Calculated properties

[r²SCAN] Sn3Rh4Sr2Sb (P-4m2): size of the Sb NMR quadrupolar coupling CQ = 193 MHz, highest nuclear quadrupole resonance frequency of antimony = 57.9 MHz
[r2SCAN+rVV10] Sc2SbTe (P4/mmm): ħω_p = 4.13 eV, Fermi velocity vF (rms) = 5.97 ×10⁵ m/s, product of electrical resistivity ρ and carrier mean free path λ = 17.6 ×10⁻¹⁶ Ω m², smallest intraband plasma frequency = 4.07 eV, maximum plasma energy ħω_p = 4.25 eV, ρ0λ along the best axis = 17.3 ×10⁻¹⁶ Ω m²
[r2SCAN+rVV10] VInTe3 (P2_1/m): size of the V NMR quadrupolar coupling CQ = 4.53 MHz, highest nuclear quadrupole resonance frequency of vanadium = 0.966 MHz
[r²SCAN] NpLaN3 (Imma): hole mass parallel to the c-axis = 0.60 mₑ, effective mass of holes in the b direction = 1.1 mₑ, hole effective mass along the a axis = 1.4 mₑ